Calculated properties

Q: What does DFT-r2SCAN give for a (01-15) slab of rhombohedral Ca3(BO3)2 (calcium orthoborate) [R-3c]?
A: The surface formation energy is 0.87 J/m².

Task: estimate the DFT-r2SCAN result for Na2LaNiAl21O35 [P-1].
Answer: volumetric mass density 3.73 g/cm³, signed distance to the hull of all other phases (positive above) 37 meV/atom and cohesive energy 6.25 eV atom⁻¹

Q: What does DFT-PBEsol give for a (11-22) slab of trigonal CN2Ta6 [P312]?
A: The work function is 3.89 eV.

Q: What does DFT-r2SCAN give for Ruddlesden-Popper Sr2TiO4 [I4/mmm]?
A: The magnetic moment per atom is 0.00 μB per atom.

Q: What does DFT-HSE06 give for rhombohedral CdS (cadmium sulphide) [R-3]?
A: The theoretical direct gap E_g^dir is 2.30 eV.
Experiment gives CdS (P63mc) a band gap of 2.45 eV (298 K).

Q: What does DFT-r2SCAN give for FeSi22O44(PO4) [P1]?
A: The bulk modulus is 38 GPa.

Q: What does HSEsol give for (NH4)3KSn4F12 [P1]?
A: The average volume per atom is 12.6 A^3/atom.

Task: estimate the r²SCAN+rVV10 result for the (01-12) surface of KBa4Sr3Bi3Te3 [R3] (remark: perhaps lowered by a distortion).
Answer: surface formation energy 0.57 J/m²

Task: estimate the DFT-r2SCAN result for tetragonal ErNi4P2 [P4_2/mnm].
Answer: average volume per atom 12.5 A^3/atom

Task: estimate the DFT-r2SCAN result for triclinic N7Nb8O9 [P1].
Answer: bulk modulus 261 GPa

Task: estimate the r²SCAN+U result for triclinic Ba3O32P8PtV4 [P1].
Answer: average volume per atom 13.8 A^3/atom

Q: What does RPBE give for a (100) slab of orthorhombic NiPt [Pmma]?
A: The DFT-RPBE adsorption energy E_ads of H is -0.34 eV, the DFT-RPBE adsorption energy E_ads of O is 0.87 eV and the RPBE adsorption energy difference E_ads(H) − E_ads(O) is -1.21 eV.

Task: estimate the r²SCAN+rVV10 result for thortveitite-type magnesium pyroarsenate.
Answer: rigidity modulus 58 GPa and elastic modulus (E) 149 GPa

Task: estimate the DFT-r2SCAN result for a neutral O vacancy in Ca2PbZrO6 [P21/c] (O-rich).
Answer: defect formation energy 3.04 eV

Task: estimate the DFT-r2SCAN result for tetragonal BCo14Y2 [P4_2/mnm].
Answer: magnetic moment per atom 1.27 μB per atom
Experiment gives BCo14Y2 (P42/mnm) a saturation moment per atom of 1.08 μB (295 K).

Task: estimate the DFT-r2SCAN result for monoclinic Cd2Ga2S5 [C2].
Answer: magnetic moment per atom 0.00 μB per atom